Calculated properties

SrPtZn (space group No. 189) / TASK / density of states within about 0.2 eV of the Fermi level 0.243 states/eV per atom
SrIrIn2Ga2 (space group Pmma), (001) surface, 7.3 Å film / PBEsol (remark: doubtful) / density of states within about 0.2 eV of the Fermi level 0.826 states/eV per atom
Ta2BP (space group No. 194), (11-20) face, 6.6 Å film / r2SCAN+SOC / density of states within about 0.2 eV of the Fermi level 0.472 states/eV per atom
SrPt2Zn4 (space group No. 136), (100) face, 11.5 Å film / HISS / density of states within about 0.2 eV of the Fermi level 0.281 states/eV per atom